{"compound": "TiTaNb", "space_group": "I4mm", "system": "(100) surface, 4.9 Å film", "method": "PBEsol", "γ_surf [J/m2]": 2.23}
{"compound": "CsMo3S3", "space_group": "P63/m", "system": "(0001) surface, 11.0 Å film", "method": "LDA", "remark": "doubtful: it includes the strain energy of another functional's geometry", "γ_surf [J/m2]": 1.08}
{"compound": "RbTl2F7", "space_group": "Cmmm", "system": "(100) surface, 3.4 Å film", "method": "N12", "remark": "doubtful: it includes the strain energy of another functional's geometry", "γ_surf [J/m2]": 0.32}
{"compound": "Pt2Al(100) slab", "space_group": "Pnma", "system": "thickness t = 5.4 Å", "method": "PBEsol", "remark": "doubtful: this method may have relaxed the cell to another structure than the given one", "γ_surf [J/m2]": 2.14}
{"compound": "Ti3Se4(010) slab", "space_group": "C2/m", "system": "thickness t = 6.9 Å", "method": "PET-MAD-S 1.6 (machine-learned potential)", "γ_surf [J/m2]": 0.80}
{"compound": "LaIrSbO6(11-20) slab", "space_group": "P312", "system": "thickness t = 5.3 Å", "method": "MACE-MPA-0 (machine-learned potential)", "γ_surf [J/m2]": 0.98}
{"compound": "Ta3Nb4Co6(10-11) slab", "space_group": "R-3m", "system": "thickness t = 8.4 Å", "method": "HISS", "remark": "doubtful: it includes the strain energy of another functional's geometry", "γ_surf [J/m2]": 3.29}
{"compound": "MnCo2Ga3(110) slab", "space_group": "P4/mmm", "system": "thickness t = 3.9 Å", "method": "HSE06", "remark": "doubtful: it includes the strain energy of another functional's geometry", "γ_surf [J/m2]": 0.67}
{"compound": "TiNi3Zn2", "space_group": "P4/mmm", "system": "(110) surface, 7.7 Å film", "method": "PBEsol", "γ_surf [J/m2]": 1.92}
{"compound": "IrRh(100) slab", "space_group": "Pmmn", "system": "thickness t = 12.1 Å", "method": "PBEsol", "γ_surf [J/m2]": 3.17}
{"compound": "La2Ni2Ga(100) slab", "space_group": "Cmmm", "system": "thickness t = 3.9 Å", "method": "PBEsol", "γ_surf [J/m2]": 1.12}
{"compound": "SrAl2H2(11-20) slab", "space_group": "P-3m1", "system": "thickness t = 9.0 Å", "method": "vdW-DF-C09", "remark": "doubtful: it includes the strain energy of another functional's geometry", "γ_surf [J/m2]": 1.34}